Simulation summary

crystal  symmetry  method  elastic shear modulus [GPa]  elastic modulus (E) [GPa]  expt.
Li4SrAs2  R-3m  r2SCAN+rVV10  36  83  -
As2Cu3Li2Na  R-3m  r²SCAN  27.9  69  -
AsNaTe2  C2/c  r2SCAN+rVV10  11  27  -
ordered Ba0.2Sr0.8O  C2/m  r2SCAN+U  53  133  -
HfS4Sr2  Pbca  r2SCAN+rVV10  23  61  -
As4Mo5  I4/m  r²SCAN  91  230  -
CaNa2O2  P-3m1  r²SCAN  45  111  -
NSbTi3  Pm-3m  r²SCAN  73  190  -
zinc hexafluorotitanate  Fm-3m  r²SCAN  37  99  -
As2Au3Cs3  R-3m  r²SCAN  7  18  -
Ga4Mn3Ni9  P4/mmm  r²SCAN  70  186  -
CaIS2Sb  C2/m  r2SCAN+rVV10  19  47  -
K2Si4O9  P63/m  r²SCAN  65  160  K2Si4O9 (amorphous): shear modulus 19.35 GPa, Young's modulus 48 GPa
Ge2Hf3  P4/mbm  r²SCAN  93  230  -
MoBr2Cl2  P2/c  r2SCAN+D4  7  18  -
NiFe2O4  P4122  r2SCAN+U  75  201  NiFe2O4 (Fd-3m): Young's modulus 180 GPa; NiFe2O4 (trevorite, Fd-3m): shear modulus 71.3 GPa (ultrasonic)
La2SnTe  C2/c  r²SCAN  28  72  -
CuIn3P2S2  P-4m2  r2SCAN+rVV10  29  77  -
Al2AuNb  P4/mmm  r²SCAN  76  195  -
rhombohedral FeF3  R-3c  r²SCAN  37  73  -
AlHf2Nb  Fm-3m  r²SCAN  52  137  -
CsLaTe2  R-3m  r2SCAN+rVV10  15  39  -
Cd2S3TeZn2  C2  r2SCAN+rVV10  22  60  -
Y2ZnSi3  Fddd  r²SCAN  65.7  161  -